Computed values

Within RPBE//rev-vdW-DF2, N adatom layer on RuAl(110) terminated by both Al and Ru atoms (simulation cell of 1.01 nm² in the surface plane) (remark: not checked against measurements; the surface itself rearranges; at best metastable in rev-vdW-DF2; may be far too high, as forms that rebuild the surface were set aside) is found to have a mean formation energy per adsorbate (13.8 per nm², against N2(g)) of 0.43 eV.